Calculated properties

Task: estimate the HISS result for O interstitial in amorphous InGaZnO4 (cooling rate 270 K/ps) (at a site where it rests at charge 0 as a peroxide ion, with O bonded to Zn at 2.00 Å, In at 2.09 Å, and O bonded to In at 2.12 Å, Zn at 2.27 Å, Zn at 2.32 Å) (remark: a learned potential made the glass; not checked against measurements, and a related check on crystals missed; one site in one model; includes a lasting rearrangement of the glass).
Answer: (−2/0) charge transition level below the CBM 1.46 eV and (−2/0) charge transition level above the VBM 1.68 eV